Computed values

| Formula | Symmetry | Case | Method | Remark | Isotropic aggregate VS [km/s] | ΘD (elastic) [K] |
|---|---|---|---|---|---|---|
| UCuP2 | P4/nmm | - | PBEsol | - | 2.595 | 343.0 |
| Li4CdN2 | C2/m | - | PBEsol | doubtful: it relaxed to a cell whose proportions differ from the given one's by over 8% | 3.408 | 507.2 |
| ScTaO4 | Cmmm | - | PBEsol | - | 3.748 | 546.8 |
| Gd4SnPTe2 | Imma | C2/m order with 62% unlike pairs | PET-OMat-S (machine-learned potential) | - | 2.018 | 217.3 |
| Y2CoPt | P4/mmm | - | HSE06 | - | 2.304 | 278.1 |
| CuAgAl2Te4 | Ama2 | - | PET-MAD-S 1.6 (machine-learned potential) | - | 1.774 | 192.6 |
| ordered BeGeP1.5As0.5 | C2 | - | PBEsol | - | 4.019 | 506.2 |
| Cu2SiSe3 | Cc | - | PBEsol | - | 2.390 | 291.9 |